Q: What does r2SCAN+rVV10 give for the reaction SiMe3(NMe2) → SiMe3* + NMe2* (dissociative adsorption) on bare Pd(111) (1.05 nm² cell) (remark: r2SCAN+rVV10's magnetism here may be an artefact)?
A: The TS bond length of the Si–N bond that is cleaved is 2.33 angstrom and the νi(TS), lower bound is 137 cm-1.

Task: estimate the r2SCAN+rVV10 result for the reaction Si2Cl6 → SiCl3* + SiCl3* (dissociative adsorption; SiCl3 = trichlorosilyl) on bare β-Si3N4(0001) (1.50 nm² cell).
Answer: saddle-point distance R(Si···N) of the bond formed in the reaction 1.70 angstrom, Si-Si distance at the transition state (a bond that the reaction forms) 2.76 Å and Si-Si distance at the transition state (a bond that the reaction breaks) 2.71 Å

Q: What does r2SCAN+rVV10 give for the reaction SiMe2(NMe2)2 → SiMe2(NMe2)* + NMe2* (with further changes of bonds; SiMe2(NMe2)2 = bis(dimethylamino)dimethylsilane) on bare C54-phase TiSi2(001) (1.57 nm² cell) (remark: other bonds change too; the slab has a lower form)?
A: The dTS(Si–N) of the bond cleaved in the reaction is 2.02 angstrom, the lower bound on the imaginary frequency along the reaction coordinate at the transition state is 44 cm-1 and the ΔE_ZPE of the transition state with respect to the isolated reactants is 0.07 eV.